Computed values

- Er5Ni3Al3Ge4 (Pmmn): DFT-r2SCAN ρ 8.53 g/cm³, E_hull (compound itself excluded from the hull) 13 meV atom⁻¹, density of states at the Fermi energy 0.21 per eV per atom
- FeCo4Ni4 (I4/mmm): DFT-r2SCAN ρ 9.05 g/cm³, E_hull (compound itself excluded from the hull) 51 meV atom⁻¹, cohesive energy 4.70 eV per atom, density of states at the Fermi energy 0.96 per eV per atom
- BaCuBi (P63/mmc): r2SCAN+rVV10 ρ 7.50 g/cm³, E_hull (compound itself excluded from the hull) 62 meV atom⁻¹, cohesive energy 3.64 eV per atom, density of states at the Fermi energy 0.04 per eV per atom
- GaAl3N4 (Pmn21): DFT-r2SCAN ρ 4.03 g/cm³, E_hull (compound itself excluded from the hull) 2 meV atom⁻¹, cohesive energy 5.48 eV per atom
- NdScGe (I4/mmm): r2SCAN+rVV10 ρ 5.90 g/cm³, E_hull (compound itself excluded from the hull) -47 meV atom⁻¹, density of states at the Fermi energy 0.49 per eV per atom
- MnPt8 (I4/mmm): DFT-r2SCAN ρ 19.69 g/cm³, E_hull (compound itself excluded from the hull) -3 meV atom⁻¹, cohesive energy 5.65 eV per atom, density of states at the Fermi energy 0.87 per eV per atom
- CaZnBi2 (P4/nmm): DFT-r2SCAN ρ 7.83 g/cm³, E_hull (compound itself excluded from the hull) 47 meV atom⁻¹, cohesive energy 2.49 eV per atom, density of states at the Fermi energy 0.20 per eV per atom
- C-type lanthanum oxide: DFT-r2SCAN ρ 5.88 g/cm³, E_hull (compound itself excluded from the hull) -443 meV atom⁻¹, cohesive energy 6.96 eV per atom [expt.: density 5.898 g/cm³ (cubic); La2O3 (P-3m1): cohesive energy 6.98 eV per atom (atomization enthalpy at 298 K, from measured heats, thermochemical cycle)]
- Cu2SiSe3 (Cc): DFT-r2SCAN ρ 5.25 g/cm³, E_hull (compound itself excluded from the hull) 18 meV atom⁻¹, cohesive energy 3.70 eV per atom [expt.: density 5.237 g/cm³ (β, monoclinic, X-ray density)]
- Cd3BeTe4 (P-43m): r2SCAN+rVV10 ρ 5.71 g/cm³, E_hull (compound itself excluded from the hull) 30 meV atom⁻¹, cohesive energy 2.71 eV per atom
- Rh4Si3As (Pm): DFT-r2SCAN ρ 8.31 g/cm³, E_hull (compound itself excluded from the hull) 22 meV atom⁻¹, cohesive energy 5.61 eV per atom, density of states at the Fermi energy 0.19 per eV per atom
- SrMgCu10 (Pmmm): DFT-r2SCAN ρ 7.09 g/cm³, E_hull (compound itself excluded from the hull) 29 meV atom⁻¹, cohesive energy 3.57 eV per atom, density of states at the Fermi energy 0.30 per eV per atom